[DFT (LDA)] BaTiO3 (perovskite, 8 f.u.) with Ca-for-Ti substitution (×1) and O vacancy (×1), lowest-energy config. found, stress = 0, SG Pm, pseudocubic a ≤ b ≤ c, single domain, 0 K, const. strain (remark: the same calculation in r2SCAN+rVV10 missed its lab check; functionals give different space groups; the cell is polar, so this may be a frozen ferroelectric's response): secant permittivity along a between ±1 MV/cm = 107, a-axis polarisation induced by a field of 1 MV/cm = 9.38 μC/cm2
[r2SCAN on r2SCAN+rVV10 geometries] bare m-HfO2(-111) surface, adsorbed product of the step Zr(NMe2)4 → Zr(NMe2)3* + NMe2*, surface coverage 0.76 nm⁻² (remark: the product may have lower forms): E_vac(with adsorbate) − E_vac(without adsorbate) = -0.83 eV
[PBE0-D3(BJ) on r2SCAN+rVV10 geometries] a-SiO2 with OH:Si = 1:6 (Si36O75H6 cell), reaction Si-OH + H2S → Si-SH + H2O of one molecule with one Si-OH bond, one 1.61 Å bond chosen for a low-energy saddle point, first coordination shell 4 O around the attacked Si and 1 H + 1 Si around the leaving O, whose bond angle is 119° (remark: the glass is a bond-switching model): computed gamma-point energy gap of the simulation cell before exposure to the molecule = 8.08 eV, computed E_g(Γ) of the cell in the reactant complex = 6.07 eV, computed zone-centre energy gap of the cell at the product geometry = 6.72 eV
[hybrid DFT (HSE06)] monoclinic zirconia [P21/c], Se atom occupying an O lattice site (Se_O), 4-fold Zr-coordinated O site, mean distance 2.21 Å, total magnetic moment 0 μB for q = +4 and 1 μB for q = +3, metastable configuration for q = +3 (remark: it has rearranged away from the named sites; one charge is never the lowest (negative U); such energies were too low in their lab check): vertical luminescence energy for conduction-band electron capture, initial defect charge +4 = 0.64 eV, vertical absorption energy for exciting an electron from the defect at charge +3 to the conduction band = 4.61 eV
[harmonic transition-state theory on optB88-vdW//rev-vdW-DF2] (CH3)3CNH2* dissociation to CH3C(CH2)(CH3)NH2* + H* on CH2CHCH2/Mo(110) with 2.7 CH2CHCH2 species/nm², surface cell area 1.12 nm² (remark: the same calculation in rev-vdW-DF2 missed its lab check on clean surfaces' barriers; may be too fast, as any rise to the separated fragments isn't counted): log10(k_f/s⁻¹) at 200 °C = 6.0, log10(k_f/s⁻¹) at 300 °C = 7.1, log10(k_f/s⁻¹) at 400 °C = 7.8
[DFT (r2SCAN)] In-Ga-Zn oxide (amorphous, 10:1:1 metal atomic ratio), In atom (bonded to 6 O; 3.38 Å from the defect) at interstitial H (charge -1; as a hydroxyl; nearest metals In at 2.4 Å, In at 2.7 Å, In at 2.8 Å, Ga at 2.9 Å and In at 3.4 Å) (remark: such values missed their lab check, which had only other elements; a learned potential made the glass; the structure isn't a minimum in HSE06; it may ionize in a larger cell; metals trap two of the electrons, and in HSE06 such forms are almost never as stable as charge +1; includes a lasting rearrangement of the glass): quadrupole coupling constant C_Q of ¹¹⁵In = -303 MHz, electric field gradient asymmetry parameter = 0.50
[r2SCAN+rVV10] a-As2Se3, reaction Se-Se + H2O → Se-OH + H-Se of one molecule with one Se-Se bond, at one 2.37 Å bond picked as typical, with the attacked Se bonded to 1 Se and 1 As, and the leaving Se to 1 Se and 1 As at an angle of 101° to the bond, with the molecule beside it, before it reacts (remark: a learned potential made the glass): net Bader charge of the selenium atom under attack = -0.16 e, atoms-in-molecules (AIM) net charge of the leaving selenium = -0.19 e, net atomic charge of the molecule's O from Bader analysis = -1.24 e, Bader effective charge of the H atom that undergoes transfer = 0.60 e
[HSE06 on r2SCAN geometries] amorphous In-Ga-Zn oxide (In:Ga:Zn = 5:1:3), In atom (bonded to 6 O; 3.71 Å from the defect) at interstitial H (charge -1; as H on metal; nearest metals Zn at 1.7 Å, In at 1.9 Å, In at 2.7 Å, In at 3.3 Å and Ga at 3.3 Å) (remark: such values missed their lab check, which had only other elements; a learned potential made the glass; usually not the lowest form at this charge): quadrupole coupling constant C_Q of ¹¹⁵In = 62 MHz